According to HSE, orthorhombic Mg3SiS (Imma, #74) (remark: doubtful: it includes the strain energy of another functional's geometry) has a formation energy of -0.50 eV per atom.
At the EV93 level, a neutral O self-interstitial (O_{i}) in orthorhombic KAgCO3 (Pcca, #54) (24-atom supercell) shows a net spin moment of the cell of 1.998 μB and a largest spin moment on one atom of 0.679 μB.
At the vdW-DF2 level, an Al substitutional on Ge (Al_{Ge}) (site 3 of 3) in monoclinic ordered Sn0.25Ge0.75Se0.25Te0.75 (Cm, #8) (1/18 substitution) (remark: doubtful: it includes the strain energy of another functional's geometry) shows a substitution energy of 0.14 eV.
According to GGA-PBEsol, the (1 0 0) face of orthorhombic YTaN2O (Pnma, #62) (5.7 Å slab) has a surface energy of 1.53 J/m².
At the r2SCAN+D3(BJ) level, Au substituting for Hg in AgCuHgSiSe4 (I-4) (1 in 4) (remark: doubtful: it includes the strain energy of another functional's geometry) shows a substitution energy of 0.85 eV.
According to HSE12s, the (1 0 1) face of anatase (TiO2) (7.0 Å slab) has an electron affinity of 4.21 eV. Experiment gives TiO2 (anatase, I41/amd) an electron affinity of 3.9 eV.
At the r²SCAN level, tetragonal FeCo3Ni12 (P4/mmm, #123) shows a formation energy of -0.03 eV per atom.
At the mBEEF level, a (100)-oriented slab of HfNb2Si2 (thickness ≈ 10 Å, indices referred to the ordered cell, Zr substituted for the outermost Nb) shows a work function of 3.69 eV.
At the v2-sregTM level, the (1 1 0) face of cubic PtGaGe (F-43m, #216) (6.3 Å slab) (remark: doubtful) shows a density of states within about 0.2 eV of the Fermi level of 0.348 states/eV per atom.
At the DFT-LDA level, the (11-20) surface of Ga5NP3As (R3m) (7.5 Å film) shows a calculated band gap of 1.10 eV.
According to r²SCAN, a Mg substitutional on Pt (Mg_{Pt}) in cooperite (PtS) (doped with 6.25% magnesium) has a calculated widest gap near the Fermi level of 0.700 eV and a calculated gap between filled and empty levels of 0.700 eV. Experiment gives undoped PtS (P42/mmc) an optical gap of 0.8 eV (300 K, direct).
According to mBEEF, a (10-11) film of VB2 (about 8 Å thick, with Ti for the outermost V) has a work function of 4.52 eV.